Computed values

[r2SCAN+D3(BJ)] C7H4Cl2O (P21, no. 4), +3% (001) biaxial strain: calculated minimum direct energy gap = 2.995 eV